Calculated properties

According to r²SCAN, Ti4Ni15Zn [No. 123] has a magnetic polarization J of 0.056 T and a spin polarization at the Fermi level of -64 %.
According to r²SCAN, VMnFeIr [No. 216] has a magnetic polarization J of 1.11 T and a spin polarization at the Fermi level of 4 %.
At the r²SCAN level, Ca2GdTaO6 [No. 7] shows a magnetic polarization J of 0.62 T.
At the r2SCAN+U+rVV10 level, CsCrH2F6 [No. 15] shows a magnetic polarization J of 0.26 T.
At the r²SCAN level, HfCrRuGa [No. 216] shows a magnetic polarization J of 0.57 T and a spin polarization at the Fermi level of 100 %.
According to r2SCAN+U, Ag7V16O40 [No. 8] has a magnetic polarization J of 0.11 T and a spin polarization at the Fermi level of 100 %.
According to r²SCAN, VMnSb [F-43m] has a magnetic polarization J of 0.19 T and a spin polarization at the Fermi level of -75 %.
At the r²SCAN level, Zr3CuZn3 [No. 44] shows a magnetic polarization J of 0.16 T and a spin polarization at the Fermi level of -11 %.
At the r2SCAN+U level, LiCr2(PO4)3 [No. 9] shows a magnetic polarization J of 0.22 T.
At the r²SCAN level, Sc2MoMn5B2 [No. 127] shows a magnetic polarization J of 0.91 T and a spin polarization at the Fermi level of 5 %.
According to r²SCAN, Sc5GeSb2 [No. 62] has a magnetic polarization J of 0.088 T and a spin polarization at the Fermi level of 0.0 %.
At the r2SCAN+U+rVV10 level, NiPd(NH3)4(C2O4)2·4H2O [No. 23] shows a magnetic polarization J of 0.062 T.
At the r²SCAN level, YNiRhIn [No. 216] shows a magnetic polarization J of 0.094 T and a spin polarization at the Fermi level of -31 %.
According to r²SCAN, Ba2CaTaO6 [No. 12] has a magnetic polarization J of 0.076 T and a spin polarization at the Fermi level of -100 %.
At the r2SCAN+rVV10 level, NbTe2 [Fmm2] shows a magnetic polarization J of 0.12 T and a spin polarization at the Fermi level of -39 %.
At the r²SCAN level, Sc6RuIn2 [P-62m] shows a magnetic polarization J of 0.094 T and a spin polarization at the Fermi level of 34 %.
According to r2SCAN+rVV10, NaCuMnTe3 [P21/m] has a magnetic polarization J of 0.25 T and a spin polarization at the Fermi level of 53 %.
According to r2SCAN+rVV10, Rb4LaCe3Te8 [No. 166] has a magnetic polarization J of 0.018 T.
According to r²SCAN, Mg2Ni7 [No. 12] has a magnetic polarization J of 0.34 T and a spin polarization at the Fermi level of -56 %.
According to r²SCAN, TaMnRhPt [No. 47] has a magnetic polarization J of 0.57 T and a spin polarization at the Fermi level of -88 %.
At the r²SCAN level, Sc3ZnGa3 [No. 12] shows a magnetic polarization J of 0.053 T and a spin polarization at the Fermi level of 16 %.
According to r²SCAN, Sc2Co3Al [No. 194] has a magnetic polarization J of 0.49 T and a spin polarization at the Fermi level of -49 %.
According to r2SCAN+U, Mg2Mn3O8 [No. 160] has a magnetic polarization J of 0.75 T.
According to r²SCAN, Am2AlH7 [No. 15] has a magnetic polarization J of 1.52 T.